First-principles data

At the r²SCAN+rVV10 level, a 3-atom Ir cluster on monolayer 1T-PtSe2 (lowest flat-lying form) (remark: the flat form isn't level) shows a shortest Ir-Ir internuclear distance in the cluster of 2.42 angstrom, a nearest-neighbour distance to surface Se of 2.30 angstrom, a Q_Bader of the cluster of 0.00 e, a cluster net spin magnetic moment from Hirshfeld analysis of 0.7 μB and a cluster–substrate binding energy excluding the relaxation of the detached cluster (positive = bound) of 5.40 eV.

At the r²SCAN+rVV10 level, Ir4 cluster on Mo(110) (energetically preferred flat adsorption geometry) shows a shortest Ir-Ir internuclear distance in the cluster of 2.72 angstrom, a nearest-neighbour distance to surface Mo of 2.43 angstrom, a Q_Bader of the cluster of -3.01 e, a cluster net spin magnetic moment from Hirshfeld analysis of 0.0 μB and a cluster–substrate binding energy excluding the relaxation of the detached cluster (positive = bound) of 23.05 eV.

According to r²SCAN+rVV10, a 3-atom Ir cluster on β-Si3N4(0001) with 6.0 Si-H and 6.0 NH per nm² (most stable isomer identified, with any surface reaction) (remark: it reacts with the surface, and a lower structure may well be missing) has a shortest Ir-Ir internuclear distance in the cluster of 2.59 angstrom, a nearest-neighbour distance to surface H of 1.61 angstrom, a Q_Bader of the cluster of -1.36 e, a cluster net spin magnetic moment from Hirshfeld analysis of 2.7 μB and a cluster–substrate binding energy excluding the relaxation of the detached cluster (positive = bound) of 9.40 eV.

According to r²SCAN+rVV10, Ir2 cluster on Cu(100) (energetically preferred flat adsorption geometry) has a shortest Ir-Ir internuclear distance in the cluster of 2.40 angstrom, a nearest-neighbour distance to surface Cu of 2.46 angstrom, a Q_Bader of the cluster of -0.71 e, a cluster net spin magnetic moment from Hirshfeld analysis of 2.2 μB and a cluster–substrate binding energy excluding the relaxation of the detached cluster (positive = bound) of 7.37 eV.

At the r²SCAN+rVV10 level, a 6-atom Ir cluster on TiN(111) capped by 1 ML NH occupying the N sites of the following layer (energetically preferred flat adsorption geometry) (remark: a lower flat form between the capping groups may have been missed; an idealized termination) shows a shortest Ir-Ir internuclear distance in the cluster of 2.32 angstrom, a nearest-neighbour distance to surface H of 2.07 angstrom, a Q_Bader of the cluster of -0.69 e, a cluster net spin magnetic moment from Hirshfeld analysis of 1.8 μB and a cluster–substrate binding energy excluding the relaxation of the detached cluster (positive = bound) of 2.95 eV.

According to r²SCAN+rVV10, Ir(111)-supported Ir6 cluster (energetically preferred flat adsorption geometry) has a shortest Ir-Ir internuclear distance in the cluster of 2.56 angstrom, a nearest-neighbour distance to surface Ir of 2.55 angstrom, a Q_Bader of the cluster of -0.23 e, a cluster net spin magnetic moment from Hirshfeld analysis of 3.6 μB and a cluster–substrate binding energy excluding the relaxation of the detached cluster (positive = bound) of 17.95 eV.

According to r²SCAN+rVV10, a 3-atom Ir cluster on bare IrO2(110) (lowest heaped or upright form) (remark: the thin slab distorts) has a shortest Ir-Ir internuclear distance in the cluster of 2.35 angstrom, a nearest-neighbour distance to surface O of 2.01 angstrom, a Q_Bader of the cluster of 0.88 e, a cluster net spin magnetic moment from Hirshfeld analysis of 2.1 μB and a cluster–substrate binding energy excluding the relaxation of the detached cluster (positive = bound) of 8.37 eV.

At the r²SCAN+rVV10 level, Ir6 cluster adsorbed on the bare WC(0001) surface with W termination (energetically preferred flat adsorption geometry) shows a shortest Ir-Ir internuclear distance in the cluster of 2.67 angstrom, a nearest-neighbour distance to surface W of 2.50 angstrom, a Q_Bader of the cluster of -3.79 e, a cluster net spin magnetic moment from Hirshfeld analysis of 1.2 μB and a cluster–substrate binding energy excluding the relaxation of the detached cluster (positive = bound) of 27.37 eV.